Computed values

When rhombohedral BaMg2Sb2O8 (R-3) (on the lattice of BaMg2As2O8) is calculated with DD-RSH-CAM+SOC, the calculated energy band gap is 5.92 eV.
We ran SCAN+rVV10 on tetragonal BaZnGaSn2 (I-4m2) and found that its calculated energy band gap is 0.00 eV.
We ran HISS on monoclinic lutetium digermanate (C2/m) (on the lattice of Lu2Si2O7) and found that its calculated energy band gap is 7.04 eV.
We ran r²SCAN on tetragonal AgCdPO4 (I-4) (on the lattice of NaCdPO4) and found that its calculated energy band gap is 1.79 eV.